Calculations on Mg/Ga2AsSb(001) with r²SCAN with HSE06 band edges (remark: this method failed a lab check: a barrier's change between two contacts on one III–V crystal; this method failed a lab check: a barrier's change between two nitrides or other such compounds on Si or Ge) yield an n-type barrier height of -0.00127 eV and a p-type barrier height of 0.413 eV. Calculations on Cu(111) on Sr-ended SrZrO3(101) (orthorhombic perovskite structure) with r²SCAN+rVV10 with HSE06 band edges yield an n-type barrier height of 1.87 eV.